Compound, Space group, Case, Theory, Remark, Result
SrGa2Bi, P4/mmm, -, HSE06, -, volume 26.6 Å³/atom
orthorhombic CdY2O4 (cadmium yttrium oxide), "Cmcm, No. 63", -, PBEsol+U, -, CBM effective mass 0.37 m_e
orthorhombic La2Fe3MoC4 (lanthanum iron molybdenum carbide), "C222, No. 21", -, PBEsol, -, volume 12.9 Å³/atom
orthorhombic Bi2VO5 (bismuth vanadium oxide), "Cmc21, No. 36", -, PBEsol, -, ΔEf -1.71 eV per atom
Li2Nb2Se3O, P3m1, -, MS-PBEl, -, ΔEf -1.22 eV per atom
NiAs-type AlAs, P63/mmc, -1.2% biaxial strain in the (0001) plane, r2SCAN, -, out-of-plane strain ε⊥ for the (0001) orientation 1.062 %
tetragonal ordered In0.8Ga0.2P, "I-4, No. 82", -, r2SCAN, -, softest optical mode frequency at q = 0 (negative if unstable) 80.25 cm⁻¹; orientation-averaged phonon thermal conductivity at room temperature 38.74 W/mK; basal-plane (⊥ c) lattice thermal conductivity at room temperature 39.06 W/mK; lattice thermal conductivity parallel to c (300 K) 38.10 W/mK; average κL at room temperature (isotopically pure) 39.19 W/mK
hexagonal LiSrSb (lithium strontium antimonide), "P-6m2, No. 187", -, QSGW, -, calculated direct band gap 2.061 eV
monoclinic LaGaSeS, "Pm, No. 6", -, LC-ωPBE+SOC, -, volume 23.3 Å³/atom
orthorhombic PbCdSn2Se4 (lead cadmium tin selenide), "Pmmm, No. 47", applied [100]–[010] shear of +1.12%, SevenNet-0 (machine-learned potential), -, strain energy Es 0.141 meV atom⁻¹; τ_shear 0.149 GPa
tetragonal HfTa2CN2, "I4mm, No. 107", -, PBEsol, -, average DOS within approximately ±0.2 eV of the Fermi level 0.290 states/eV per atom; isotropic shear modulus μ (Hill approximation) 166.1 GPa; Young's modulus (Voigt–Reuss–Hill average) 422.9 GPa; elastic tensor component C11 557.8 GPa; elastic tensor component C12 308.9 GPa; elastic tensor component C13 133.4 GPa
tetragonal Ag-Ti compound AgTi4, "I4/mmm, No. 139", applied [100]–[001] shear of +3%, PBEsol, without LO-TO splitting, ω_max(Γ) 262 cm⁻¹
tetragonal ordered Mg0.75Zn0.25Pt, "I4/mmm, No. 139", -, PBEsol, without LO-TO splitting, ω_max(Γ) 342 cm⁻¹
Pt4Pd6LiZn, I4/mmm, -, PBEsol, -, average DOS within approximately ±0.4 eV of the Fermi level 1.123 states/eV per atom; isotropic shear modulus μ (Hill approximation) 63.93 GPa; Young's modulus (Voigt–Reuss–Hill average) 173.0 GPa; elastic tensor component C11 254.3 GPa; elastic tensor component C12 180.7 GPa; elastic tensor component C13 171.3 GPa
Sb4O7, P-1, on the lattice of Bi4O7, r2SCAN, -, calculated direct band gap 2.784 eV
V5Al, Cmmm, at 10 GPa, r2SCAN, -, average DOS within approximately ±0.2 eV of the Fermi level 0.876 states/eV per atom
triclinic In5GaAs3PSb2, "P1, No. 1", ε_biax = +1.2% in the (010) plane, r2SCAN, -, d_max from Ga to its first coordination shell 2.521 Å; out-of-plane strain ε⊥ for the (010) orientation -1.213 %
TiZn2, P-62m, -, HSE06, -, calculated energy band gap 0.00 eV
tetragonal SrPbSe2 (strontium lead selenide), "P4/mmm, No. 123", -, PET-OMAD-S (machine-learned potential), -, volume 29.1 Å³/atom
orthorhombic Rb3AgI2 (rubidium silver iodide), "Immm, No. 71", -, LAK, doubtful, CBM effective mass 0.80 m_e
orthorhombic Ti-Nb-V-Zn compound Ti6NbV2Zn3, "Cmmm, No. 65", -, HSE06, -, average DOS within approximately ±0.4 eV of the Fermi level 0.918 states/eV per atom; highest Γ-point phonon frequency of the simulation cell 287.7 cm⁻¹; mixing enthalpy with respect to P4/mmm Ti2VZn and P4/mmm Ti2NbZn 9.919 meV atom⁻¹
rhombohedral CsRb2BiF6 (cesium rubidium bismuth fluoride), "R3, No. 146", -, PBEsol, without LO-TO splitting, ω_max(Γ) 416 cm⁻¹
orthorhombic Cu4TiTe2S2, "Fmm2, No. 42", -, r²SCAN+SOC, doubtful, hole effective mass (harmonic mean over directions) 0.731 m_e
monoclinic Ba2Sb2O5, "P21/c, No. 14", -, PBEsol, -, "orientationally averaged electronic relative permittivity εr,∞ 5.301; polarization-averaged long-wavelength refractive index 2.303"
hexagonal Be3N2, -, -, PBEsol, -, softest optical mode frequency at q = 0 (negative if unstable) 240.6 cm⁻¹
rhombohedral NbV2C2 (niobium vanadium carbide), "R-3m, No. 166", -, r2SCAN, -, unit-cell parameter a 3.022 Å; c-axis length 21.10 Å; density ρ 6.532 g cm⁻³; average nearest-neighbor distance 2.058 Å
tetragonal Ti-Pt-Pd compound TiPt6Pd, "P4/mmm, No. 123", ε_biax = +2% in the (001) plane, r2SCAN, -, average DOS within approximately ±0.2 eV of the Fermi level 0.897 states/eV per atom; mean in-plane stress (negative in compression) 4.914 GPa
monoclinic Li2CdSiS3Te, "Cm, No. 8", -, PBEsol, -, CBM effective mass 0.24 m_e
monoclinic Sc2BiS4 (scandium bismuth sulfide), "C2/m, No. 12", -, r2SCAN, -, avg. NN distance at the Bi site (6 neighbors) 3.025 Å
monoclinic Au-Pt compound AuPt2, "C2/m, No. 12", -, HSE06, -, average DOS within approximately ±0.4 eV of the Fermi level 0.808 states/eV per atom
SrCu2SiS3Se, P1, "+1.6% biaxial strain in the (001) plane, other dimensions held", rev-vdW-DF2, -, calculated energy band gap 1.40 eV
cubic Na2AuCl (sodium gold chloride), "Fm-3m, No. 225", -, rSCAN, -, calculated direct band gap 1.933 eV